Q: What does r²SCAN give for a Zn atom (bonded to 4 O; 3.51 Å from the defect) at an O vacancy with one H 2.1 Å away (charge +1; as H on metal; the missing O was bonded to 3 Ga; the metals nearest to the vacant site are Ga at 1.9 Å, Ga at 2.2 Å, Ga at 2.4 Å, Zn at 2.6 Å and Zn at 2.7 Å) in amorphous ternary oxide containing gallium and zinc in a mole ratio of 1 to 2 (remark: not checked against measurements; a learned potential made the glass; without the cell's charged background, about 0.2 eV higher per unit of positive charge; with the core hole its sign may differ)?
A: The initial-state ΔBE(Zn 1s) vs. the Zn mean in the defect-free film is 0.35 eV and the initial-state contribution to the Zn 1s binding energy shift, referenced to the same atom with no defect present is 0.04 eV.